Relaxed structures from a DFT study of interstitial O near the interface of HfO2/SiO2 on Si(110)

They can include metastable forms and reference structures, such as a clean host or a free molecule. Learned potentials proposed many of the starting structures, and made any amorphous part.

A periodic cell (H4Hf34O131Si122, charge -2), relaxed in r2SCAN:
291
Lattice="10.8885 0 0 0 11.549 0 -0.6497 0.8591 35.8661" pbc="T T T"
Si 2.384 5.866 0.136
Si 6.72 7.957 0.225
Si 2.543 9.855 0.209
Si 6.751 3.951 0.344
Si 8.026 5.973 0.288
Si 1.144 7.919 0.282
Si 7.897 10.032 0.293
Si 2.578 2.141 0.427
Si 1.23 0.225 0.516
Si 6.486 0.371 0.489
Si 8.099 2.036 0.475
Si 1.096 3.948 0.5
Si 3.91 5.966 2.058
Si 5.304 7.904 2.154
Si 3.872 9.794 2.201
Si 9.319 9.852 2.239
Si 3.918 2.176 2.348
Si 5.339 4.067 2.264
Si 9.326 5.975 2.286
Si 10.713 7.913 2.267
Si 5.171 0.201 2.374
Si 10.772 0.162 2.422
Si 9.435 2.088 2.383
Si 10.69 4.05 2.418
Si 2.582 5.986 4.097
Si 6.606 7.893 4.144
Si 6.627 0.184 4.221
Si 7.98 2.115 4.229
Si 2.535 2.153 4.246
Si 6.648 4.068 4.216
Si 7.996 5.994 4.214
Si 1.177 7.891 4.196
Si 2.563 9.79 4.186
Si 7.986 9.809 4.188
Si 1.238 0.18 4.288
Si 1.198 4.085 4.284
Si 5.272 0.199 6.136
Si 10.713 0.192 6.147
Si 3.922 2.135 6.141
Si 5.277 4.061 6.127
Si 3.902 5.979 6.081
Si 9.348 5.989 6.141
Si 5.272 7.892 6.085
Si 10.732 7.895 6.143
Si 3.924 9.813 6.121
Si 9.346 9.811 6.131
Si 9.355 2.129 6.16
Si 10.715 4.067 6.204
Si 1.212 0.194 8.024
Si 7.979 5.987 8.047
Si 6.596 7.892 8.025
Si 6.62 0.206 8.061
Si 2.564 2.132 8.063
Si 7.992 2.132 8.096
Si 1.197 4.052 8.131
Si 6.625 4.054 8.058
Si 2.57 5.967 8.059
Si 1.216 7.906 8.062
Si 2.576 9.825 8.065
Si 7.965 9.811 8.058
Si 9.401 6.003 9.913
Si 10.684 11.73 9.867
Si 3.88 2.14 10.016
Si 9.392 2.127 10.013
Si 5.299 4.031 10.006
Si 3.903 5.936 10.028
Si -0.147 7.926 9.975
Si 5.237 7.891 9.954
Si 3.897 9.832 10.039
Si 9.334 9.819 9.979
Si 5.261 11.756 9.983
Si -0.173 4.078 10.068
Si 2.343 2.173 11.836
Si 6.845 4.025 11.81
Si 8.077 6.005 11.808
Si 6.686 7.884 11.788
Si 1.102 11.732 11.757
Si 1.229 7.879 11.891
Si 6.66 11.775 11.864
Si 8.104 2.061 11.989
Si 2.531 5.95 11.985
Si 8.026 9.825 11.956
Si 2.516 9.853 11.989
Si 1.009 4.077 12.132
Si 5.348 4.107 13.522
Si 5.141 0.458 13.615
Si 3.807 2.351 13.579
Si 5.377 8.018 13.699
Si -0.141 11.716 13.717
Si 4.054 6.019 13.8
Si 9.267 6.006 13.817
Si -0.078 7.788 13.815
Si 4.098 9.94 13.776
Si 9.48 9.69 13.874
Si 9.209 1.897 14.136
Si 10.419 3.996 14.169
O 1.233 11.861 14.668
H 5.852 0.758 14.859
H 8.265 6.224 14.897
O 6.365 8.331 14.965
O 3.245 2.793 15.094
O 5.595 3.95 15.186
O 0.842 7.797 15.206
O 3.475 5.478 15.274
O 8.743 9.327 15.305
O 8.231 1.48 15.411
O 3.878 9.733 15.399
O 0.218 4.237 15.664
Si 4.067 4.03 15.843
Si 7.258 9.237 15.972
O 6.83 10.806 16.073
Si 1.236 11.544 16.25
O 0.428 10.147 16.368
Si 0.928 8.623 16.596
Si 7.608 0.578 16.653
Si 3.45 9.941 16.932
O 2.683 11.373 16.929
O 0.467 1.157 16.992
Si -0.194 4.497 17.209
O 2.429 8.696 17.194
O 9.336 5.378 17.334
O 4.005 3.911 17.416
O 7.16 8.527 17.387
O 6.533 1.421 17.538
O 8.779 11.613 17.638
O -0.041 8.027 17.706
O 10.35 3.148 18.015
O 0.985 5.261 17.999
O 4.535 9.977 18.12
Si 0.436 1.928 18.402
O 7.009 5.924 18.611
Si 8.591 5.77 18.704
O 1.893 2.327 18.983
Si 6.505 1.811 19.134
O 8.966 7.341 19.145
Hf 6.828 7.944 19.253
Si 10.463 7.999 19.263
O 7.294 3.18 19.355
Hf 3.639 3.737 19.365
Hf 9.088 11.119 19.533
O -0.144 1.002 19.626
Si 1.193 5.515 19.617
O 4.752 7.932 19.647
O 4.989 2.068 19.737
Si 4.237 9.517 19.685
O 2.778 5.558 19.805
O 7.716 9.619 19.931
O 7.244 0.612 19.983
O 0.548 6.964 20.016
O 10.371 9.437 19.991
O 8.952 5.01 20.084
O 2.739 9.848 20.117
O 5.005 4.833 20.446
O 0.506 4.342 20.475
Hf 6.965 4.57 20.755
O 5.262 10.117 20.774
O 6.709 6.745 21.02
Hf 1.58 1.469 21.078
O 2.97 2.975 21.113
Hf 4.489 6.687 21.45
O 9.017 11.294 21.549
Hf 6.918 10.779 21.704
O 3.152 12.049 21.777
Hf 4.569 2.139 21.99
Hf 10.051 4.725 21.953
O 3.052 7.982 21.988
O 0.701 11.209 21.975
O 6.331 3.133 22.09
Hf 2.455 10.015 22.15
O 9.521 7.408 22.17
Hf 9.979 9.428 22.284
O 8.02 5.056 22.552
O 5.627 12.051 22.607
O 9.43 2.963 22.738
O 7.818 9.21 22.661
O 0.992 2.178 22.811
O 3.438 5.569 22.756
Hf 7.705 7.102 22.949
O 0.565 5.51 22.977
O 0.928 8.783 22.966
O 5.583 7.446 23.076
Hf 10.083 0.936 23.252
Hf 1.773 6.972 23.462
O 3.76 2.897 23.704
O 3.723 10.06 23.744
O 8.173 1.023 23.823
Hf 7.538 3.012 23.864
O 9.803 10.541 23.903
Hf 4.064 4.856 24.524
Hf 4.905 11.702 24.543
O 6.017 4.676 24.579
O 6.256 10.167 24.556
Hf 1.879 2.332 24.734
Hf 4.856 8.509 24.672
O 6.016 1.878 24.837
O 8.307 6.672 24.84
O 3.321 7.088 24.79
O 0.134 1.22 25.012
O 3.084 0.815 25.233
O 2.135 4.3 25.245
O 0.698 6.777 25.345
Hf 8.243 10.483 25.397
O 7.972 3.469 25.723
O 5.869 7.205 25.861
O 9.653 9.146 25.937
Hf 9.817 7.269 26.128
Hf 7.022 5.468 26.377
O 8.831 12.009 26.442
O 4.037 5.427 26.595
O 4.512 9.287 26.601
O 5.172 11.781 26.58
Hf 6.487 2.099 26.804
Hf 1.876 5.68 26.803
O 1.587 2.066 26.855
Hf -0.14 12.079 27.049
O 7.34 9.823 27.052
O 1.687 10.858 27.346
Hf 3.236 0.858 27.412
O 4.463 2.519 27.39
O 8.681 6.073 27.369
Hf 4.566 7.403 27.526
O 2.445 7.585 27.49
O 6.455 3.872 27.617
O 0.221 4.774 27.604
O -0.16 7.498 28.044
Hf 5.748 10.327 27.952
O 6.062 6.096 28.139
Hf 1.187 9.034 28.244
O 2.579 4.385 28.278
O -0.448 1.811 28.431
Hf 4.627 4.451 28.427
O 6.787 0.922 28.453
O 10.37 10.462 28.49
Hf 1.087 3.072 28.653
Hf 9.846 5.697 29.017
O 5.332 8.643 28.974
O 4.21 11.452 29.027
O 2.52 1.777 29.323
O 4.033 6.292 29.313
O 8.345 4.592 29.741
Si 9.658 10.58 29.941
Si 7.303 0.921 29.997
O 1.919 8.966 30.034
O 8.126 11.075 30.035
O 0.287 4.309 30.161
O 4.723 3.324 30.284
O 8.306 2.104 30.42
Hf 5.37 7.213 30.516
O 9.633 9.111 30.541
Hf 4.065 1.183 30.553
O 9.8 6.649 30.773
O 7.314 7.645 30.776
O 5.997 0.873 30.933
O -0.282 11.53 30.853
Si 8.221 3.618 31.001
Si 8.839 7.867 31.193
O 4.127 8.377 31.497
Si 2.529 8.475 31.46
Si 0.112 3.86 31.714
Si 5.301 4.01 31.676
O 5.132 5.583 31.717
O 0.568 2.3 31.775
O 6.87 3.693 31.881
O 1.873 7.042 31.882
O 9.429 3.91 32.078
O 3.281 11.833 32.142
Si -0.124 0.884 32.156
O 2.059 9.496 32.633
O 1.095 4.683 32.706
O 4.445 3.135 32.792
O 8.817 8.222 32.798
O 9.321 1.084 32.886
Si 1.321 6.231 33.138
Si 2.317 11.005 33.125
O 0.866 11.718 33.213
O -0.123 6.707 33.667
Si 9.556 7.663 34.081
Si 8.953 1.157 34.443
Si 4.35 3.071 34.401
O 2.301 6.425 34.459
O 2.803 10.896 34.702
O 8.109 2.488 34.866
O 2.806 3.073 34.895
H 5.156 8.774 34.911
O 8.173 11.336 34.862
O 5.02 1.7 34.984
O 5.094 4.414 34.961
O 8.504 6.797 34.968
O 10.19 8.858 34.997
O -0.554 1.297 35.24
H -0.509 4.624 35.24

A periodic cell (H4Hf34O131Si122, charge -2), relaxed in r2SCAN:
291
Lattice="10.8885 0 0 0 11.549 0 -0.6497 0.8591 35.8661" pbc="T T T"
Si 2.408 5.848 0.168
Si 6.726 7.956 0.243
Si 2.55 9.852 0.249
Si 8.036 5.978 0.296
Si 1.176 7.903 0.32
Si 7.909 10.027 0.31
Si 6.769 3.952 0.376
Si 1.231 0.216 0.544
Si 6.503 0.367 0.52
Si 8.113 2.034 0.5
Si 2.587 2.126 0.452
Si 1.111 3.935 0.527
Si 3.93 5.954 2.081
Si 5.315 7.898 2.17
Si 3.888 9.789 2.226
Si 5.357 4.058 2.291
Si 9.344 5.969 2.291
Si 10.731 7.905 2.291
Si 9.336 9.842 2.251
Si 5.187 0.193 2.4
Si 10.78 0.155 2.447
Si 9.449 2.082 2.402
Si 3.935 2.167 2.365
Si 10.703 4.042 2.439
Si 2.599 5.977 4.111
Si 6.646 0.174 4.24
Si 7.995 2.107 4.245
Si 6.667 4.059 4.236
Si 8.014 5.985 4.219
Si 1.195 7.882 4.215
Si 6.624 7.883 4.152
Si 2.578 9.782 4.203
Si 8.003 9.798 4.198
Si 1.255 0.172 4.303
Si 2.551 2.145 4.259
Si 1.215 4.076 4.299
Si 5.289 0.188 6.149
Si 3.94 2.124 6.149
Si 5.293 4.051 6.139
Si 3.921 5.969 6.089
Si 9.367 5.978 6.144
Si 5.289 7.881 6.09
Si 3.943 9.802 6.129
Si 9.364 9.8 6.137
Si 10.73 0.181 6.156
Si 9.374 2.118 6.168
Si 10.732 4.057 6.213
Si 10.748 7.884 6.155
Si 7.997 5.974 8.046
Si 6.617 7.879 8.023
Si 1.232 11.731 8.027
Si 6.638 0.194 8.07
Si 2.582 2.119 8.067
Si 8.009 2.121 8.098
Si 1.218 4.04 8.135
Si 6.644 4.041 8.064
Si 2.587 5.955 8.061
Si 1.235 7.894 8.068
Si 2.594 9.813 8.067
Si 7.982 9.799 8.06
Si 9.421 5.988 9.909
Si 5.256 7.876 9.945
Si 10.701 11.718 9.863
Si 3.899 2.126 10.017
Si 9.412 2.115 10.005
Si 5.318 4.016 10.008
Si 3.925 5.922 10.023
Si -0.133 7.912 9.975
Si 3.92 9.817 10.032
Si 9.352 9.808 9.977
Si 5.28 11.744 9.991
Si -0.153 4.065 10.066
Si 1.126 11.716 11.744
Si 2.362 2.158 11.832
Si 6.865 4.008 11.809
Si 8.095 5.986 11.799
Si 6.711 7.867 11.771
Si 1.246 7.86 11.884
Si 8.041 9.812 11.948
Si 6.682 11.766 11.872
Si 8.131 2.049 11.978
Si 2.549 5.934 11.97
Si 2.531 9.834 11.967
Si 1.032 4.064 12.126
Si 5.365 4.096 13.516
Si 5.154 0.445 13.616
Si 3.824 2.341 13.575
Si 5.394 8.003 13.67
Si 4.113 9.924 13.738
Si -0.112 11.685 13.701
Si 4.07 6.011 13.778
Si 9.281 5.982 13.806
Si -0.069 7.763 13.8
Si 9.497 9.666 13.854
Si 9.256 1.88 14.107
Si 10.452 3.984 14.162
O 1.259 11.809 14.655
H 5.834 0.728 14.881
H 8.282 6.2 14.89
O 6.38 8.312 14.937
O 3.255 2.791 15.084
O 5.603 3.95 15.181
O 0.827 7.769 15.202
O 3.482 5.479 15.25
O 8.77 9.287 15.286
O 8.268 1.446 15.364
O 3.872 9.697 15.352
O 0.254 4.239 15.655
Si 4.071 4.034 15.83
Si 7.282 9.203 15.947
O 6.864 10.774 16.042
Si 1.254 11.508 16.241
O 0.432 10.121 16.377
Si 7.647 0.549 16.605
Si 0.927 8.592 16.592
Si 3.459 9.891 16.888
O 2.703 11.328 16.913
O 0.502 1.143 16.966
Si -0.163 4.487 17.201
O 2.44 8.648 17.151
O 9.37 5.369 17.329
O 3.997 3.93 17.401
O 7.181 8.481 17.355
O 6.571 1.42 17.456
O 8.809 11.593 17.603
O -0.024 7.994 17.715
O 10.362 3.129 17.983
O 1.018 5.231 18.012
O 4.56 9.901 18.058
Si 0.448 1.912 18.375
O 7.026 5.887 18.578
Si 8.606 5.737 18.697
O 1.896 2.333 18.965
Si 6.523 1.789 19.051
O 8.971 7.307 19.145
Hf 6.825 7.894 19.212
O 7.31 3.148 19.325
Hf 3.639 3.713 19.349
Si 10.465 7.972 19.27
Hf 9.099 11.099 19.505
O -0.134 0.987 19.597
O 4.992 2.038 19.611
Si 1.203 5.49 19.633
O 4.748 7.836 19.569
Si 4.217 9.413 19.604
O 2.787 5.548 19.846
O 7.225 0.569 19.901
O 7.727 9.577 19.876
O 0.537 6.927 20.03
O 10.376 9.418 19.982
O 2.704 9.699 20.004
O 8.958 4.968 20.075
O 5.02 4.785 20.417
O 0.526 4.301 20.479
O 5.235 10.017 20.7
Hf 6.968 4.511 20.751
Hf 1.579 1.484 21.049
O 6.699 6.694 20.997
O 3.016 2.949 21.114
Hf 4.446 6.63 21.397
O 3.147 11.937 21.45
O 8.984 11.275 21.516
Hf 6.899 10.698 21.608
Hf 4.626 1.954 21.835
Hf 10.045 4.672 21.942
O 3.01 7.936 21.923
Hf 2.43 9.987 22.028
O 0.694 11.222 21.963
O 6.351 3.046 22.062
O 9.485 7.424 22.139
Hf 9.952 9.437 22.268
O 8.029 5.03 22.546
O 5.67 11.941 22.561
O 9.444 2.917 22.723
O 7.779 9.203 22.653
O 1.056 2.165 22.832
O 3.455 5.565 22.808
Hf 7.675 7.104 22.89
O 0.902 8.768 22.898
O 0.511 5.486 22.997
O 5.518 7.49 22.994
Hf 10.151 0.936 23.297
Hf 1.746 6.963 23.398
O 3.79 2.131 23.613
O 3.673 10.129 23.648
O 8.241 1.02 23.91
Hf 7.544 2.978 23.859
O 9.806 10.543 23.888
O 6.055 4.599 24.502
Hf 4.8 11.875 24.538
Hf 4.836 8.675 24.577
O 6.202 10.239 24.573
Hf 2.005 2.329 24.728
Hf 4.286 5.419 24.665
O 8.273 6.763 24.81
O 3.206 7.289 24.763
O 6.083 1.864 24.884
O 0.218 1.238 25.034
O 2.448 4.327 25.201
O 0.715 6.749 25.346
O 2.985 0.69 25.403
Hf 8.226 10.579 25.383
O 5.582 6.944 25.493
O 7.96 3.449 25.755
O 9.597 9.185 25.912
Hf 9.85 7.31 26.09
Hf 7.144 5.537 26.26
O 8.915 12.036 26.467
O 4.641 9.202 26.581
O 5.13 11.787 26.611
Hf 6.485 2.264 26.824
O 4.039 5.489 26.763
Hf 1.904 5.691 26.811
O 1.625 2.109 26.913
O 7.359 9.949 27.08
Hf -0.095 12.083 27.067
O 8.92 5.859 27.179
O 4.447 2.528 27.37
O 1.75 10.827 27.438
Hf 3.231 0.822 27.481
Hf 4.776 7.357 27.51
O 6.332 4.121 27.581
O 0.293 4.714 27.601
O 2.489 7.534 27.612
O 6.617 6.753 27.717
O -0.164 7.505 28.016
Hf 5.733 10.327 27.953
Hf 1.228 9.002 28.285
O 2.542 4.484 28.428
O 6.816 1.177 28.48
O -0.419 1.777 28.494
Hf 4.496 4.255 28.498
O -0.483 10.466 28.483
Hf 1.084 3.055 28.692
Hf 9.881 5.687 28.962
O 5.262 8.694 29.072
O 4.268 11.472 29.093
O 4.587 6.145 29.263
O 2.591 1.831 29.383
O 8.344 4.636 29.716
Si 9.651 10.617 29.905
O 8.14 11.179 29.947
Si 7.337 1.032 30.006
O 1.867 8.975 30.109
O 0.273 4.348 30.161
O 4.729 3.339 30.373
O 8.335 2.183 30.516
O 9.538 9.145 30.479
Hf 4.111 1.178 30.628
O 9.795 6.681 30.716
Hf 5.387 7.321 30.654
O 7.3 7.656 30.939
O -0.291 11.509 30.882
O 6.047 0.92 30.967
Si 8.223 3.721 31.022
Si 8.863 7.886 31.204
Si 2.466 8.507 31.539
O 4.062 8.43 31.589
O 0.52 2.326 31.727
Si 0.103 3.898 31.713
Si 5.28 4.097 31.748
O 5.013 5.655 31.837
O 6.868 3.853 31.891
O 1.844 7.053 31.928
O 9.43 4.015 32.101
Si -0.136 0.905 32.154
O 3.312 11.798 32.187
O 1.125 4.67 32.709
O 1.971 9.519 32.705
O 4.478 3.141 32.84
O 8.946 8.266 32.798
O 9.322 1.1 32.907
Si 1.334 6.208 33.18
Si 2.302 11.027 33.168
O 0.884 11.802 33.223
O -0.112 6.653 33.73
Si 9.592 7.659 34.104
Si 4.361 3.07 34.445
Si 8.956 1.155 34.463
O 2.324 6.404 34.489
O 2.797 10.915 34.738
O 8.114 2.487 34.887
O 2.811 3.062 34.918
O 8.481 6.821 34.945
H 5.167 8.773 34.926
O 8.172 11.331 34.87
O 5.03 1.697 35.02
O 5.094 4.415 35.008
O 10.223 8.838 35.037
O -0.556 1.281 35.271
H -0.496 4.608 35.269

A periodic cell (H4Hf34O131Si122, charge -1, net moment 1 μB), relaxed in r2SCAN:
291
Lattice="10.8885 0 0 0 11.549 0 -0.6497 0.8591 35.8661" pbc="T T T"
Si 2.4 5.858 0.146
Si 6.72 7.965 0.237
Si 2.546 9.859 0.226
Si 6.76 3.954 0.342
Si 8.027 5.985 0.281
Si 1.17 7.912 0.31
Si 7.907 10.033 0.306
Si 2.583 2.138 0.446
Si 1.232 0.226 0.528
Si 6.497 0.373 0.498
Si 8.107 2.041 0.485
Si 1.105 3.946 0.513
Si 3.925 5.964 2.065
Si 5.311 7.907 2.165
Si 3.885 9.799 2.209
Si 9.328 9.851 2.249
Si 5.353 4.066 2.266
Si 9.335 5.976 2.279
Si 10.724 7.912 2.281
Si 5.184 0.203 2.383
Si 10.772 0.165 2.429
Si 9.439 2.092 2.393
Si 3.93 2.177 2.358
Si 10.697 4.052 2.428
Si 2.593 5.985 4.103
Si 6.639 0.184 4.23
Si 7.989 2.116 4.24
Si 6.66 4.069 4.22
Si 8.008 5.995 4.212
Si 1.19 7.891 4.206
Si 6.616 7.893 4.151
Si 2.572 9.792 4.191
Si 7.996 9.808 4.197
Si 1.247 0.182 4.291
Si 2.545 2.155 4.254
Si 1.208 4.086 4.292
Si 5.283 0.199 6.143
Si 3.933 2.135 6.148
Si 5.288 4.061 6.131
Si 3.914 5.979 6.087
Si 9.36 5.989 6.141
Si 5.282 7.892 6.092
Si 3.935 9.813 6.125
Si 9.359 9.81 6.137
Si 10.725 0.192 6.152
Si 9.368 2.129 6.168
Si 10.726 4.068 6.21
Si 10.744 7.894 6.151
Si 1.225 0.194 8.029
Si 7.991 5.987 8.048
Si 6.609 7.891 8.029
Si 6.633 0.205 8.066
Si 2.576 2.131 8.07
Si 8.004 2.131 8.102
Si 1.21 4.052 8.136
Si 6.639 4.053 8.062
Si 2.582 5.966 8.064
Si 1.23 7.905 8.067
Si 2.588 9.824 8.07
Si 7.977 9.81 8.063
Si 9.414 6.002 9.916
Si 10.698 11.729 9.872
Si 3.894 2.139 10.022
Si 9.405 2.125 10.017
Si 5.313 4.03 10.009
Si 3.918 5.934 10.033
Si -0.134 7.924 9.979
Si 5.25 7.889 9.959
Si 3.912 9.83 10.043
Si 9.349 9.818 9.982
Si 5.274 11.755 9.988
Si -0.161 4.077 10.071
Si 2.36 2.171 11.845
Si 6.859 4.023 11.815
Si 8.091 6.003 11.812
Si 6.7 7.882 11.793
Si 1.119 11.731 11.76
Si 1.245 7.877 11.893
Si 6.675 11.773 11.868
Si 8.118 2.059 11.993
Si 2.545 5.947 11.989
Si 8.039 9.823 11.957
Si 2.531 9.851 11.993
Si 1.025 4.075 12.132
Si 5.365 4.103 13.529
Si 5.157 0.455 13.62
Si 3.822 2.347 13.59
Si 5.387 8.011 13.702
Si -0.125 11.711 13.719
Si 4.067 6.014 13.805
Si 9.284 6.003 13.819
Si -0.061 7.785 13.814
Si 4.113 9.937 13.78
Si 9.496 9.686 13.868
Si 9.226 1.895 14.135
Si 10.439 3.993 14.164
O 1.248 11.848 14.678
H 5.867 0.759 14.865
H 8.286 6.22 14.903
O 6.371 8.318 14.979
O 3.266 2.787 15.113
O 5.617 3.949 15.197
O 0.861 7.798 15.209
O 3.493 5.477 15.287
O 8.758 9.329 15.306
O 8.247 1.478 15.419
O 3.89 9.736 15.409
O 0.248 4.234 15.663
Si 4.089 4.029 15.845
Si 7.274 9.232 15.961
O 6.838 10.797 16.084
Si 1.25 11.536 16.257
O 0.439 10.142 16.393
Si 7.614 0.574 16.645
Si 0.946 8.618 16.598
Si 3.463 9.937 16.938
O 0.477 1.15 17
O 2.693 11.368 16.952
Si -0.157 4.501 17.201
O 2.444 8.692 17.209
O 9.374 5.386 17.338
O 4.031 3.915 17.426
O 7.186 8.525 17.389
O 6.538 1.408 17.545
O 8.781 11.611 17.645
O -0.022 8.012 17.707
O 10.384 3.159 18.024
O 1.026 5.26 18
O 4.549 9.97 18.134
Si 0.455 1.927 18.4
O 7.039 5.905 18.64
Si 8.628 5.766 18.705
O 1.917 2.313 18.99
Si 6.516 1.801 19.134
O 8.985 7.338 19.157
Hf 6.853 7.946 19.232
Si 10.486 7.997 19.262
O 7.311 3.167 19.354
Hf 3.654 3.731 19.357
Hf 9.108 11.114 19.521
O -0.13 1.008 19.634
Si 1.228 5.524 19.613
O 5.002 2.064 19.75
O 4.779 7.935 19.674
Si 4.255 9.52 19.695
O 2.813 5.569 19.819
O 7.259 0.609 19.997
O 0.572 6.964 20.022
O 10.391 9.44 19.985
O 7.727 9.611 19.956
O 8.991 4.993 20.079
O 2.753 9.844 20.135
O 0.555 4.336 20.468
O 5.02 4.816 20.476
Hf 6.989 4.565 20.734
O 5.264 10.134 20.795
O 6.717 6.744 21.03
Hf 1.601 1.47 21.067
O 2.982 2.973 21.12
Hf 4.498 6.672 21.447
O 9.046 11.287 21.546
Hf 6.932 10.796 21.702
O 3.163 12.052 21.809
Hf 10.079 4.647 21.928
Hf 4.573 2.139 21.992
O 3.075 7.976 22.003
O 0.72 11.216 21.983
O 6.362 3.099 22.07
O 9.53 7.455 22.126
Hf 2.473 10.008 22.154
Hf 9.995 9.441 22.274
O 8.066 5.04 22.514
O 5.625 12.047 22.632
O 9.411 2.889 22.706
O 7.826 9.24 22.711
O 0.99 2.199 22.793
O 3.407 5.57 22.763
Hf 7.734 7.108 22.877
O 0.524 5.523 22.974
O 0.943 8.782 22.954
O 5.604 7.415 23.116
Hf 10.117 0.906 23.223
Hf 1.764 6.969 23.451
O 3.756 2.914 23.716
O 8.162 0.939 23.788
Hf 7.543 2.914 23.793
O 3.729 10.019 23.777
O 9.856 10.54 23.917
O 5.989 4.676 24.47
Hf 4.032 4.88 24.529
O 6.227 10.149 24.584
Hf 4.882 11.683 24.551
Hf 1.876 2.345 24.727
Hf 4.869 8.488 24.681
O 6.025 1.859 24.845
O 8.325 6.592 24.778
O 3.327 7.08 24.798
O 0.139 1.241 24.991
O 3.064 0.816 25.23
O 2.121 4.316 25.259
O 0.685 6.784 25.337
Hf 8.225 10.503 25.337
O 7.972 3.504 25.644
O 9.557 9.089 25.875
O 5.872 7.128 25.987
Hf 7.098 5.409 26.111
Hf 9.789 7.245 26.127
O 8.848 12.01 26.39
O 4.51 9.268 26.608
O 5.139 11.803 26.595
O 3.998 5.456 26.654
Hf 6.403 2.184 26.802
Hf 1.816 5.697 26.804
O 1.568 2.076 26.856
O 7.331 9.897 27.035
Hf -0.158 12.097 27.017
O 1.68 10.86 27.343
Hf 3.189 0.831 27.418
O 4.428 2.541 27.406
O 8.557 6.11 27.371
O 6.321 4.071 27.451
O 2.412 7.622 27.471
O 0.151 4.777 27.576
Hf 4.496 7.42 27.552
O -0.183 7.482 28.012
Hf 5.739 10.33 27.952
O 2.492 4.401 28.301
Hf 1.133 9.046 28.252
O 6.784 1.076 28.439
O -0.507 1.821 28.399
O 10.341 10.478 28.439
Hf 4.507 4.39 28.457
Hf 1.024 3.056 28.668
O 5.803 6.079 28.738
Hf 9.771 5.686 29
O 5.326 8.645 28.972
O 4.195 11.456 29.018
O 2.486 1.773 29.313
O 3.868 6.333 29.298
O 8.292 4.558 29.715
Si 9.603 10.602 29.882
O 8.063 11.089 29.932
Si 7.281 0.962 29.983
O 1.86 8.959 30.032
O 0.232 4.33 30.141
O 4.675 3.314 30.296
O 9.584 9.12 30.446
O 8.302 2.099 30.473
Hf 4.036 1.17 30.563
Hf 5.409 7.218 30.556
O 9.732 6.66 30.734
O -0.36 11.546 30.813
O 5.971 0.88 30.909
O 7.284 7.716 30.897
Si 8.191 3.627 31.015
Si 8.842 7.91 31.208
O 4.082 8.376 31.448
Si 2.489 8.468 31.458
O 0.514 2.306 31.708
Si 0.079 3.875 31.702
Si 5.255 4.013 31.691
O 5.049 5.583 31.701
O 6.83 3.724 31.872
O 1.84 7.031 31.872
Si -0.169 0.89 32.124
O 9.399 3.95 32.076
O 3.265 11.806 32.129
O 2.028 9.486 32.631
O 1.087 4.673 32.682
O 4.423 3.124 32.8
O 8.918 8.307 32.787
O 9.299 1.094 32.886
Si 1.309 6.218 33.144
Si 2.286 10.997 33.121
O 0.841 11.721 33.15
O -0.142 6.679 33.661
Si 9.577 7.682 34.089
Si 4.35 3.066 34.419
Si 8.964 1.156 34.456
O 2.294 6.418 34.451
O 2.769 10.908 34.69
O 8.129 2.49 34.879
O 2.807 3.072 34.907
O 8.471 6.839 34.922
H 5.159 8.787 34.92
O 8.188 11.334 34.874
O 5.027 1.696 34.987
O 5.106 4.412 34.951
O 10.226 8.851 35.014
O -0.522 1.289 35.216
H -0.497 4.626 35.248
